According to r2SCAN meta-GGA, SrLa₂ZrO₆ [R3̄] (remark: doubtful) has an electron effective mass m* of 0.60 m_0.

According to DFT (PBEsol), SbB₃P₃As [Cm] (with the lattice vectors of AlB₃P₃As) has a density of states within about 0.2 eV of the Fermi energy of 0.185 states/eV per atom.

At the r2SCAN+D3(BJ) level, OsHBr₂Cl₄ [C2/m] (-3% (100) biaxial strain) shows a net magnetic moment μ of 0.4 μB/atom.

At the r2SCAN meta-GGA level, NaSeO4 [P-1] shows an enthalpy of formation of -1.0 eV atom⁻¹.

According to PBEsol+DMFT, V₂Se₃ [R3̄c] (remark: not the ground state) has a largest lasting magnetic moment of any d shell in the paramagnetic regime of 1.307 Bohr magnetons, a maximum instantaneous local moment of a d shell of 2.178 Bohr magnetons and a quasiparticle mass enhancement of 2.828.

At the DFT (PBEsol) level, RbInTe [Cmcm] shows a volume per atom of 38 Å³/atom.

At the HSE06 hybrid DFT level, CdCoF₅ [Immm] (+1.2% shear deformation between [010] and [001]) shows a calculated band gap Eg of 3.5 eV.

At the PET-MAD-S 1.6 (machine-learned potential) level, Au₂AgIn₂Sn [R3m] (-3.6% equibiaxial strain in (0001), other strain components zero) shows a strain energy per atom of 32.04 meV atom⁻¹ and an average in-plane normal stress (+ tensile, − compressive) of -6.830 GPa.

At the DFT (PBEsol) level, Mg₂BeHg₉S₆Te₆ [Cm] shows an enthalpy of formation of -0.3 eV atom⁻¹.

At the HSE06 hybrid DFT level, W₅Mo [P4/mmm] (remark: doubtful: it includes the strain energy of another functional's geometry) shows an enthalpy of formation of 0.0 eV atom⁻¹.

According to rev-vdW-DF2, Sn5SiC4 [R3m] (at 8 GPa) has a volume per atom of 16 Å³/atom.

According to PET-OMat-S (machine-learned potential), FeBi₂F₈ [C2/m] (+1% (001) biaxial strain) has a strain energy per atom of 1.047 meV atom⁻¹ and an average in-plane normal stress (+ tensile, − compressive) of 1.100 GPa.